{"formula": "B1 Co1 Re1", "sg": "Pnma, orthorhombic", "xc": "DFT-r2SCAN", "density of states within about 0.4 eV of the Fermi level [states/eV per atom]": 0.632}
{"formula": "Co1 Ni2 S4", "sg": "I4₁/amd, tetragonal", "xc": "DFT-PBE", "density of states within about 0.4 eV of the Fermi level [states/eV per atom]": 0.561}
{"formula": "Be2Cu", "sg": "Fd-3m", "xc": "revPBE", "density of states within about 0.4 eV of the Fermi level [states/eV per atom]": 0.189}
{"formula": "anti-CdI2-type Ag₂O", "xc": "DFT-PBEsol", "density of states within about 0.4 eV of the Fermi level [states/eV per atom]": 0.562}